r2SCAN with HSE06's shift run on amorphous As36Sb33Te31 (at.%) (remark: a learned potential made the glass) finished: n(1550 nm) = 5.263